{"formula": "Fe3MnSi4", "sg": "R3", "xc": "r²SCAN+SOC", "MAE per unit volume [MJ/m³]": 0.27, "magneto-crystalline anisotropy energy E_MCA [meV per magnetic atom]": 0.037, "anisotropy field [T]": 0.99, "hardness parameter κ": 0.86, "theoretical maximum energy product [kJ/m³]": 91}
{"formula": "Ag(111) on LiGaO2(100) (β-NaFeO2 structure)", "xc": "r²SCAN+rVV10 with HSE06 band edges", "barrier height ΦBn [eV]": 2.16}
{"formula": "IrNi2Rh3", "sg": "P4/mmm", "case": "193Ir nuclear gamma resonance (NGR) spectrum", "xc": "DFT-r2SCAN", "QS(Ir) [mm/s]": -0.05}
{"formula": "RbIrO4", "sg": "C2/c", "case": "193Ir Mössbauer spectrum", "xc": "DFT-r2SCAN", "QS(Ir) [mm/s]": 0.88, "principal EFG component Vzz at the Ir site [×10²¹ V/m²]": 5.47, "quadrupole asymmetry parameter for iridium": 0.48}
{"formula": "CaPtSi", "sg": "Pnma", "xc": "DFT-r2SCAN", "principal EFG component Vzz at the Pt site [×10²¹ V/m²]": 18.8, "quadrupole asymmetry parameter for platinum": 0.37}
{"formula": "Al2Br8Na", "sg": "C2/m", "xc": "r²SCAN+rVV10", "magnetic moment per atom [Bohr magnetons per atom]": 0.00}
{"formula": "Bi2GeSe4", "sg": "R-3m", "xc": "r²SCAN+SOC", "remark": "The undoped crystal's own electrons and holes change the coefficient by 10 μV/K or more up to 10¹⁹ per cm³ at 600 K and up to 10²⁰ at 900 K, and the second set's often at heavier doping and lower temperature too. Those values hang on the gap, and on giving electrons and holes the same relaxation time. r2SCAN usually makes a gap too narrow. HSE06 gives these bands a gap of 0.33 eV", "thermopower S (undoped, a direction, 900 K) [μV K⁻¹]": -10}
{"formula": "Ba2Nb2O7", "sg": "Cmc21", "case": "W on Nb's site, site 4a at 0 0.34 0.45, in the growth that favours it most", "xc": "r²SCAN with HSE06 band edges", "remark": "further charges may be stable", "defect formation energy at the valence band maximum (q = +1) [eV]": -3.09}
{"formula": "Nb2S3", "sg": "C2/m", "xc": "DFT-r2SCAN", "second-order elastic constant C15 [GPa]": -4.1}
{"formula": "GaN3Sr3", "sg": "P63/m", "case": "Gd_Sr center, in the growth that favours it most", "xc": "r²SCAN with HSE06 band edges", "remark": "further charges may be stable", "defect formation energy at the valence band maximum (q = +1) [eV]": -0.86, "defect formation energy at the valence band maximum (q = 0) [eV]": 0.55}
{"formula": "Ba2Cd2Cu2S5", "sg": "C2/m", "case": "Cd_Ba center", "xc": "DD-RSH-CAM", "charge-state transition level (+/0) referenced to the VBM [eV]": 0.76, "charge-state transition level (+/0) under the CBM [eV]": 2.01, "charge-state transition level (0/-) referenced to the VBM [eV]": 2.06, "charge-state transition level (0/-) under the CBM [eV]": 0.71, "charge-state transition level (-/2-) referenced to the VBM [eV]": 2.23, "charge-state transition level (-/2-) under the CBM [eV]": 0.54}
{"formula": "tetragonal lanthanum orthovanadate", "case": "native vanadium interstitial", "xc": "r²SCAN with HSE06 band edges", "charge-state transition level (5+/4+) referenced to the VBM [eV]": 0.53}
{"formula": "Ba2Au2Zn3", "sg": "C2/m", "case": "197Au Mössbauer spectrum", "xc": "DFT-r2SCAN", "QS(Au) [mm/s]": 2.60, "principal EFG component Vzz at the Au site [×10²¹ V/m²]": 24.2, "quadrupole asymmetry parameter for gold": 0.27}
{"formula": "β-gallia", "case": "(Zr_Ga–Vac_O) defect complex", "xc": "DFT-HSE06", "Eb ((Zr_Ga–Vac_O)^{+} from Zr_Ga^{+} + Vac_O^{0}, energy cost of separating the pair) [eV]": -0.51, "Eb ((Zr_Ga–Vac_O)^{0} from Zr_Ga^{+} + Vac_O^{0} + e⁻, energy cost of separating the pair) [eV]": -0.40}
{"formula": "NbSe4V", "sg": "P-6m2", "xc": "r²SCAN+SOC", "orbital contribution to the V magnetic moment with spins oriented along the c axis [Bohr magnetons]": -0.012, "orbital contribution to the Nb magnetic moment with spins oriented along the a axis [Bohr magnetons]": 0.006, "orbital contribution to the V magnetic moment with spins oriented along the a axis [Bohr magnetons]": 0.001}
{"formula": "SrCaF4", "sg": "R-3m", "case": "interstitial F, in the growth that favours it most", "xc": "r²SCAN with HSE06 band edges", "defect formation energy at the valence band maximum (q = +1) [eV]": 0.63}